ZB gallium arsenide, vacancy–hydrogen complex (Vac_As–H_i), charge -1, spin 1/2, about C1 symmetry, nucleus: As with 4 Ga at 2.44 to 2.48 Å, 2.48 Å from the atom with the most spin by PBEsol on HSE06 geometries (remark: this charge is never the stable one; the isotropic part lacks core polarization; in a test radical the isotropic part was over 25% off the all-electron value) -> isotropic part of the ⁷⁵As hyperfine interaction 124 MHz, axial hyperfine interaction parameter b for ⁷⁵As (where A∥ = a + 2b) 14.4 MHz